When YAlN2 (space group P3m1, No. 156) (-1.5% (10-10) biaxial strain) is calculated with DFT (PBEsol) (remark: without LO-TO splitting), the top zone-centre optical mode is 715 1/cm.

We ran HISS on Zr3V2Zn (space group P4/mmm, No. 123) (remark: not the ground state; doubtful) and found that its calculated band gap is 0.00 eV.

We ran r2SCAN meta-GGA on Fr2K6Te3Se (space group Fmm2, No. 42) and found that its formation enthalpy is -1.19 eV per atom.

When Fe2In3 (space group P-3m1, No. 164) is calculated with DFT (PBEsol), the atomic volume is 18.2 Å³ per atom.

We ran r2SCAN meta-GGA on CoRhAs2 (space group Pmn2_1, No. 31) and found that its ρ is 8.936 g cm⁻³, its nearest-neighbor distance averaged over all atoms is 2.373 Å, its length of lattice vector a is 3.536 Å, its cell length b is 5.490 Å, its c lattice constant is 5.966 Å and its mean Rh–neighbor distance (10 nearest neighbors) is 2.641 Å.

When MgB2C2 (space group Pnnm, No. 58) (under an applied pressure of 5 GPa) is calculated with WC, the atomic volume is 8.8 Å³ per atom.

We ran optB88-vdW on VTaNbIr (space group F-43m, No. 216) (fixed TiTaNbIr cell) (remark: doubtful) and found that its average Fermi velocity is 2.593 10⁵ m/s.

When Rb2K2Ag2AsP (space group Pm, No. 6) is calculated with r2SCAN meta-GGA, the formation enthalpy is -0.46 eV per atom.